DFT results

Formula; Space group; Case; Method; Remark; Density of electronic states g(E) within roughly 0.2 eV on either side of the Fermi level [states/eV per atom]
ZrTiN(010) surface; C2/m; 9.5 Å film; HSE06; -; 0.560
BaMgCu2(11-20) surface; R-3m; 4.5 Å film; r2SCAN; doubtful; 0.372
Y3Sb2Te; -; (10-10)-oriented film, about 11 Å thick ({211} on the underlying cubic axes), with Sc for the outermost Y; HISS; -; 0.483
ScGaAl(001) surface; Pnma; 7.9 Å film; r2SCAN; -; 0.518
SrPdAgAs2(100) surface; P4/nmm; 8.8 Å film; PBEsol; -; 0.372
CaYRh4Sn2(11-20) surface; P-6m2; 11.1 Å film; r²SCAN+SOC; -; 0.624
La3Bi2Se; -; (10-10) film, about 12 Å thick (on the ordered crystal's own axes); optPBE-vdW; -; 0.817
CaPd2PAs(100) surface; I4mm; 4.2 Å film; rMS-RPBEl; -; 0.315